First-principles data

According to r2SCAN, CoCrP [Pnma] has an electronic DOS at the Fermi energy of 0.49 per eV per atom.
According to r²SCAN+U, MoVCrO₆ [P4₂nm] has a CBM effective mass of 1.10 m_0.
At the r²SCAN+U level, Mo₅CaO₈ [P2₁/c] shows a ΔEf of -1.88 eV per atom.
According to r2SCAN, Sn₂₃Fe₆ [Fm-3m] has a number of electrons in occupied 3d states per Fe atom of 6.8, a centroid of the occupied Fe 3d PDOS (EF = 0) of -2.64 eV, a number of electrons in occupied 5s states per Sn atom of 1.6, a centroid of the occupied Sn 5s PDOS (EF = 0) of -6.86 eV, a number of electrons in occupied 5p states per Sn atom of 2.5 and a centroid of the occupied Sn 5p PDOS (EF = 0) of -3.45 eV.